{"compound": "K2Cl3F6", "space_group": "P-1", "method": "DFT (r2SCAN)", "net moment [μB per atom]": 0.00}